Task: estimate the r²SCAN ΔSCF on r²SCAN+rVV10 geometries result for an F atom (in F5W; bonded to W; F-W 1.87 Å) of the adsorbed product of the step O-H* + WF6 → O-WF5* + HF on (110)-oriented GaAs whose outermost Ga atoms each carry one OH and whose outermost As atoms each carry one H (at a coverage of 0.74/nm²) (remark: its lab check passed, but had no case like this; the surface is metastable, as it has a lower form; the product may have lower forms; less sure, as electrons probably drifted into a level that the hole pulls down).
Answer: core-level F 1s binding energy (from the vacuum level of the adsorbate-free surface, calibrated to one measured line) 689.71 eV